First-principles data

slab model of the tetragonal HfO2 (112) surface (P42/nmc, free-standing, 8 cation layers), indexed on a 3.6 × 3.6 × 5.2 Å cell, with 1 × (O replaced by NH) on each face per 36 Å² cell | HSE06 on r2SCAN+rVV10 geometries (remark: not checked against measurements; it may have no barrier to the lower form; sensitive to the arrangement of H; only metastable) | absolute electrostatic potential energy difference between the vacuum regions on either side of the slab 0.00 eV | ionization energy shift with respect to the bare film (referenced to the bulk band edge, average of both faces) 1.12 eV
slab model of the monoclinic Hf0.5Zr0.5O2 (-101) surface (P21/c, free-standing, 8 cation layers), Hf and Zr in alternate planes, with 1 HCl taken up on each face per 35 Å² cell | r2SCAN+rVV10 (remark: not checked against measurements; sensitive to the arrangement of H) | absolute electrostatic potential energy difference between the vacuum regions on either side of the slab 0.00 eV | ionization energy shift with respect to the bare film (referenced to the bulk band edge, average of both faces) 1.41 eV
slab model of the monoclinic ZrO2 (100) surface (P21/c, free-standing, 6 cation layers), with 4 H2O taken up on each face per 28 Å² cell | LDA on r2SCAN+rVV10 geometries (remark: not checked against measurements; some molecules are loosely bound and turn easily; sensitive to the arrangement of H) | absolute electrostatic potential energy difference between the vacuum regions on either side of the slab 0.09 eV
substrate-free (100) film of beta-Ga2O3 (C2/m) made up of 6 cationic layers, indexed on a 12.2 × 3.0 × 5.8 Å cell, 2×1 cell, with 2 HCl taken up on each face per 35 Å² cell | r2SCAN on r2SCAN+rVV10 geometries (remark: not checked against measurements; sensitive to the arrangement of H) | absolute electrostatic potential energy difference between the vacuum regions on either side of the slab 0.00 eV